DFT results

Within r2SCAN+rVV10, one adsorbed palladium atom at a step with a triangular microfacet (B type) on the (111) surface of gold is found to have a distance to the nearest Au atom (at the step's foot) of 2.59 Å, a Bader charge (at the step's foot) of 0.06 e and a magnitude of its Hirshfeld spin moment (at the step's foot) of 0.00 μB.